First-principles data

We ran SOGGA on RbMgAuS2 (Cmme) and found that its volume is 25 Å³ per atom.

We ran optB88-vdW on LuHfGe4 (Pm) and found that its volume is 20 Å³ per atom.